Calculated properties

F adatom on Ru(10-11), 1.5 F atoms per nm², energetically preferred site
functional: rev-vdW-DF2
largest displacement of a host atom: 0.04 Å
strain energy of the host lattice: 0.04 eV

transition state of nitrogen in-diffusion at the aluminum-terminated NiAl(100) surface, nitrogen coverage 1.5 nm⁻², connecting the most favorable sites at most 2.15 Å and 2.15–4.3 Å beneath the surface
functional: rev-vdW-DF2
remark: run without spin, though it may be magnetic
largest displacement of a host atom: 0.47 Å
strain energy of the host lattice: 1.16 eV

atomic S on the Si-terminated hexagonal MoSi2(10-11) surface, 1.4 S atoms per nm², energetically preferred site
functional: rev-vdW-DF2
largest displacement of a host atom: 0.40 Å
strain energy of the host lattice: 0.38 eV

activated complex for nitrogen diffusion into the (111) face of platinum, N overlayer of areal density 10.6 nm⁻² (5 atoms per cell), most weakly held atom between its optimal sites on the surface and no more than 2.15 Å beneath it, remainder left adsorbed
functional: rev-vdW-DF2
largest displacement of a host atom (in the cell, from all its N atoms together): 1.36 Å
strain energy of the host lattice (in the cell, from all its N atoms together): 3.20 eV

Al/Ru-terminated RuAl(110) with H at the transition state for inward diffusion, H coverage 1.3 × 10¹⁴ cm⁻², lowest-energy adsorption site ↔ lowest-energy subsurface site no deeper than 2.15 Å
functional: rev-vdW-DF2
largest displacement of a host atom: 0.30 Å
strain energy of the host lattice: 0.33 eV

transition state for diffusion of S into the Si-terminated MnP-type RhSi(011) surface, b < a < c, 1.3×10¹⁴ S atoms/cm², between the most stable surface site and the most stable subsurface site ≤ 2.15 Å deep
functional: rev-vdW-DF2
remark: the saddle leads to a state with a displaced host atom
largest displacement of a host atom: 0.97 Å
strain energy of the host lattice: 3.34 eV

sulfur atom adsorbed on the Si termination of ZrSi2(021), axis convention c < a < b, Γ_S = 1.6 nm⁻², preferred site
functional: rev-vdW-DF2
largest displacement of a host atom: 0.31 Å
strain energy of the host lattice: 0.25 eV

F adatom on Rh(110), 1.6 F atoms per nm², energetically preferred site
functional: rev-vdW-DF2
largest displacement of a host atom: 0.06 Å
strain energy of the host lattice: 0.04 eV